DFT results

Task: estimate the r²SCAN result for ordered Hg₂NI₀.₅Cl₀.₅ (space group P6₃/mmc, hexagonal).
Answer: mixing energy relative to Hg₂NCl and Hg₂NI in the P63/mmc structure -3.078 meV/atom

Q: What does r2SCAN+rVV10 give for CuCo₂As₂O₈ (001) (space group P-1, triclinic) (6.2 Å film)?
A: The surface formation energy is 0.6 J/m².

Q: What does HSE12s give for Hf₂CrN₃ (space group Immm, orthorhombic)?
A: The calculated bandgap energy is 0.0 eV.

Task: estimate the GGA-PBEsol result for N substituting for O (4-fold site) in BaCoSe2O8 (space group R-3) (1 in 24).
Answer: calculated HOMO-LUMO gap 0.000 eV

Q: What does r²SCAN give for HfWO₄ (space group I4₁md, tetragonal)?
A: The a-axis length is 6.832 Å, the c-axis lattice parameter is 6.095 Å, the crystal density is 9.952 g/cm3, the ⟨d_NN⟩ is 1.994 Å and the separation of the closest pair of atoms is 1.940 Å.

Q: What does LDA give for a V_Si⁰ center (site 3 of 4) in Sn₂Si₂Ge₃ (space group P1, triclinic) (42-atom cell, from the pure elements) (remark: doubtful: it includes the strain energy of another functional's geometry)?
A: The energy of formation is 2.4 eV.

Q: What does AM05 give for Tl₂HgBr₄ (space group C2/m, monoclinic) (remark: doubtful: it relaxed to a cell whose proportions differ from the given one's by over 8%)?
A: The frequency of the lowest Γ-point optical mode (negative values denote imaginary frequencies) is 29.86 1/cm.

Q: What does r²SCAN give for the (110) surface of Sc3PdO (space group Cmcm) (6.4 Å film)?
A: The ⟨d_NN⟩ is 2.272 Å, the film thickness measured between the outermost atomic centers is 5.277 Å and the separation of the closest pair of atoms is 2.163 Å.